DFT results

Crystal	System	Functional	Remark	Core-level N 1s binding energy (from the Fermi level, calibrated to one measured line) [eV]
Mo(110), with half a layer of O in threefold hollows (2×1)	N atom (in C6H18N3Ti; bonded to 2 C and Ti, and to Mo of the surface) of the adsorbed product of the step Ti(NMe2)4 → Ti(NMe2)3* + NMe2*, coverage 0.89 per nm²	r2SCAN ΔSCF on r2SCAN+rVV10 geometries	its lab check passed, but had no case like this; the product may have lower forms	398.16